DFT results

Within r2SCAN+rVV10, GaSe2 (P-1) is found to have an average on-site force constant of Ga of 155 N/m and an average on-site force constant of Se of 126 N/m.
rock-salt MgSe (Fm-3m) was studied in DFT-r2SCAN, where its average on-site force constant of Mg equals 62 N/m and its average on-site force constant of Se equals 91 N/m.